DFT results

At the PBE0-D3(BJ)//ωB97X-D3(BJ) level, the gas-phase ion-pair formation e⁻ + BH(OMe) → B(OMe)⁺ + H⁻ + e⁻ (remark: not checked against measurements) shows a thermochemical threshold energy at 0 K of 10.74 eV.

According to PBE0-D3(BJ)//ωB97X-D3(BJ), the fragmentation of gaseous Re(OH)4 into Re(OH)3 and OH⁻ upon electron capture (remark: not checked against measurements) has a thermochemical threshold energy at 0 K of 1.71 eV.

According to ωB97M-V//ωB97X-D3(BJ), the gas-phase dissociative ionization e⁻ + HfO → Hf + O⁺ + 2 e⁻ (remark: not checked against measurements; includes a large, rough spin-orbit shift; an atom's spin-orbit lowering may be too small) has a thermochemical threshold energy at 0 K of 21.99 eV.

According to B2GP-PLYP-D3(BJ)//ωB97X-D3(BJ), the gas-phase dissociative electron attachment e⁻ + C7F8 → C7F7⁻ (SMILES F[C](F)c1c(F)c(F)c(F)c(F)c1F) + F (parent molecule: octafluorotoluene) (remark: not checked against measurements) has a thermochemical threshold energy at 0 K of 3.28 eV.